compound	symmetry	system	functional	remark	calculated minimum direct band gap [eV]	experiment
BaSnO3 (11-20)	R-3	slab thickness = 5.7 Å	HSE06	-	4.117	bulk BaSnO3 (cubic perovskite, Pm-3m): smallest direct gap = 3.5 eV (approximate)
lapieite (CuNiSbS3)	-	(010) surface, slab thickness = 7.4 Å	r²SCAN+SOC	doubtful: the gap is so narrow that the bands may be crossed or inverted	0.254	-
ordered LaP0.2As0.8 (100)	Immm	slab thickness = 4.3 Å	PBEsol	-	0.974	-
SrMgBiI	R-3m	two-dimensional (2D) nanosheet, N = 2 layers	HISS	-	2.279	-
PtSSe	P-3m1	two-dimensional (2D) nanosheet, N = 3 layers	r²SCAN+D3(BJ)	-	1.179	-
ordered In0.5Al0.5P0.5Sb0.5 (11-20)	P3m1	slab thickness = 4.2 Å	HSE06	-	2.389	-
Ga6PAs5	C2	(100) surface, 17.9 Å film	HSE06	-	1.522	-
Ge3AsP2	C2/m	two-dimensional (2D) nanosheet, N = 2 layers	HSE06+D3(BJ)	-	1.862	-
MgTiO3	P-1	(100) surface, 5.0 Å film	r2SCAN	-	4.075	bulk MgTiO3 (R-3): band gap = 3.7 eV (298 K)
MgCN2 (11-20)	R-3m	slab thickness = 4.9 Å	HSE06	-	4.206	-
AgCuIn2Te4	I-42m	-	r2SCAN	-	0.211	-
CsSbF4	C2	-	HSE06	-	5.709	-
ordered InP0.2As0.8 (100)	Imm2	slab thickness = 4.3 Å	HSE06	-	2.269	-
CsIBr2 (10-10)	R-3m	slab thickness = 14.8 Å	r2SCAN	-	2.148	-
Mg2HgZn2Se5	I-4m2	(100) surface, 4.1 Å film	SOGGA	-	1.843	-
ordered ZnSe0.2Te0.8 (100)	I-4m2	slab thickness = 6.4 Å	LDA	-	1.661	-
ordered In0.5Ga0.5S0.75Se0.25	Cm	-	r²SCAN+D3(BJ)	-	1.415	-
RuOsTe4	P2/m	-	HSE06	-	1.563	-
Sc2Ag2SnS6	C2/m	(010) surface, 5.6 Å film	HSE06	-	2.083	-
Ti6In2O	Fm-3m	-	HSE06	-	0.408	-
Ge2Si5C	Cm	(010) surface, 3.7 Å film	r2SCAN	-	0.545	-
IrSF	P3m1	two-dimensional (2D) nanosheet, N = 2 layers	HISS	-	3.342	-
RbTlZn2Sb2 (11-20)	P-3m1	slab thickness = 4.5 Å	r2SCAN	-	1.364	-
InAsF6	R-3	(11-20) surface, 15.2 Å film	HISS+SOC	-	5.277	-